DFT results

1. PtMgTe2 (Immm): r²SCAN+rVV10 colour CIELAB (L*) 73, colour CIELAB (a*) -1, colour CIELAB (b*) 5, colour CIELAB (C*) 5
2. Al2CoMn (P4/mmm): r2SCAN colour CIELAB (L*) 73, colour CIELAB (a*) 1, colour CIELAB (b*) 1, colour CIELAB (C*) 2
3. InAu2Y3 (P4/mmm): r2SCAN colour CIELAB (L*) 75, colour CIELAB (a*) 1, colour CIELAB (b*) 1, colour CIELAB (C*) 1
4. Cu2O (P21/m): r2SCAN colour CIELAB (L*) 62, colour CIELAB (a*) 2, colour CIELAB (b*) -4, colour CIELAB (C*) 5
5. Pd8BiTe2 (C2/m): r2SCAN colour CIELAB (L*) 80, colour CIELAB (a*) 0.00, colour CIELAB (b*) 5, colour CIELAB (C*) 5
6. MnNi2CuN (P4/mmm): r2SCAN colour CIELAB (L*) 74, colour CIELAB (a*) 8, colour CIELAB (b*) 5, colour CIELAB (C*) 9
7. Sc2IO6 (P42/mnm): r2SCAN colour CIELAB (L*) 49, colour CIELAB (a*) -1, colour CIELAB (b*) -9, colour CIELAB (C*) 9
8. Mn3ZrB2 (P6/mmm): r2SCAN colour CIELAB (L*) 76, colour CIELAB (a*) 0.00, colour CIELAB (b*) 2, colour CIELAB (C*) 2
9. Al2Co (P4/mmm): r2SCAN colour CIELAB (L*) 62, colour CIELAB (a*) 1, colour CIELAB (b*) -6, colour CIELAB (C*) 6
10. AlNb2ZrB8 (P6/mmm): r2SCAN colour CIELAB (L*) 79, colour CIELAB (a*) 3, colour CIELAB (b*) 4, colour CIELAB (C*) 5
11. GaIn2Au4Sr2 (I4/mmm): r2SCAN colour CIELAB (L*) 83, colour CIELAB (a*) 5, colour CIELAB (b*) 5, colour CIELAB (C*) 7
12. PaCe4O10 (I4/mmm): r2SCAN colour CIELAB (L*) 53, colour CIELAB (a*) 1, colour CIELAB (b*) -9, colour CIELAB (C*) 9
13. GaMgLa (P-62m): r2SCAN colour CIELAB (L*) 83, colour CIELAB (a*) -1, colour CIELAB (b*) 1, colour CIELAB (C*) 1
14. GaIn2Mg4 (Cmcm): r2SCAN colour CIELAB (L*) 91, colour CIELAB (a*) 0.00, colour CIELAB (b*) -2, colour CIELAB (C*) 2
15. ZnIrCoV (F-43m): r2SCAN colour CIELAB (L*) 83, colour CIELAB (a*) -2, colour CIELAB (b*) 3, colour CIELAB (C*) 4
16. Sr2ZnBiSb (P21/m): r²SCAN+rVV10 colour CIELAB (L*) 71, colour CIELAB (a*) -4, colour CIELAB (b*) -2, colour CIELAB (C*) 4
17. Ga2NiCa (Cmcm): r2SCAN colour CIELAB (L*) 74, colour CIELAB (a*) 6, colour CIELAB (b*) 2, colour CIELAB (C*) 6
18. antiperovskite TlSm3C: r2SCAN colour CIELAB (L*) 74, colour CIELAB (a*) 3, colour CIELAB (b*) -4, colour CIELAB (C*) 5
19. AgPdCa4 (P4/mcc): r2SCAN colour CIELAB (L*) 87, colour CIELAB (a*) -1, colour CIELAB (b*) 14, colour CIELAB (C*) 14
20. ScHfGe2 (Amm2): r2SCAN colour CIELAB (L*) 75, colour CIELAB (a*) 1, colour CIELAB (b*) 5, colour CIELAB (C*) 5
21. SnAu2Sr2 (C2/c): r2SCAN colour CIELAB (L*) 80, colour CIELAB (a*) 0.00, colour CIELAB (b*) 3, colour CIELAB (C*) 3
22. YPd9Ga2 (P4/mmm): r2SCAN colour CIELAB (L*) 80, colour CIELAB (a*) -1, colour CIELAB (b*) -4, colour CIELAB (C*) 5
23. Ru3Sm2Ge5 (Ibam): r2SCAN colour CIELAB (L*) 73, colour CIELAB (a*) -2, colour CIELAB (b*) 2, colour CIELAB (C*) 3
24. Ga5Pt2Ca (Immm): r2SCAN colour CIELAB (L*) 83, colour CIELAB (a*) -1, colour CIELAB (b*) 4, colour CIELAB (C*) 4
25. In2ZnPt2RhY3 (Amm2): r2SCAN colour CIELAB (L*) 72, colour CIELAB (a*) 4, colour CIELAB (b*) -7, colour CIELAB (C*) 8
26. AlPd2Mg3Y3 (P-62m): r2SCAN colour CIELAB (L*) 83, colour CIELAB (a*) -4, colour CIELAB (b*) 7, colour CIELAB (C*) 8
27. Ir2Sc3 (P-3m1): r2SCAN colour CIELAB (L*) 78, colour CIELAB (a*) -5, colour CIELAB (b*) 2, colour CIELAB (C*) 5
28. Al5Ag6 (P1): r2SCAN colour CIELAB (L*) 90, colour CIELAB (a*) 0.00, colour CIELAB (b*) 4, colour CIELAB (C*) 4
29. AlNb5Ta6 (Immm): r2SCAN colour CIELAB (L*) 79, colour CIELAB (a*) 5, colour CIELAB (b*) 6, colour CIELAB (C*) 7
30. AuTe2Se (C2/m): r²SCAN+rVV10 colour CIELAB (L*) 92, colour CIELAB (a*) 0.00, colour CIELAB (b*) 0.00, colour CIELAB (C*) 0.00
31. W7Ta (P4/mmm): r2SCAN colour CIELAB (L*) 79, colour CIELAB (a*) 2, colour CIELAB (b*) 2, colour CIELAB (C*) 3
32. Mg3Ni4In (P4/mmm): r2SCAN colour CIELAB (L*) 75, colour CIELAB (a*) 5, colour CIELAB (b*) 10, colour CIELAB (C*) 11